First-principles data

Compound & Space group & Method & Average volume per atom [Å³ per atom] \\
\hline
NaK5Se3 & P-62m & PBE & 38 \\